PBEsol against the same structure relaxed again run on CaMn2O4 (Fdd2, No. 43), compare: structure finished: energy in PBEsol above the lower structure in its try's report = 38 meV per atom
PBEsol against the same structure relaxed again run on LiGdSiO4 (Pnma, No. 62), compare: structure finished: energy in PBEsol above the lower structure in its try's report = 26 meV per atom
PBEsol against the same structure relaxed again run on rock salt ScS, compare: structure finished: energy in PBEsol above the lower structure in its try's report = 19 meV per atom
PBEsol against the same structure relaxed again run on double perovskite Ca3WO6, compare: structure finished: energy in PBEsol above the lower structure in its try's report = 14 meV per atom